DFT results

Q: What does DFT (PBEsol) give for the Pd impurity on the (100) surface of Cu (space group #225) (substitutional Pd on a mid-terrace top-layer Cu site of unreconstructed vicinal (9 -1 1), 11.4 Å wide terraces, one Pd every 7.6 Å along the [011] step direction)?
A: The height above the unrelaxed terrace is 0.09 Å and the shortest Pd-Cu distance is 2.56 Å.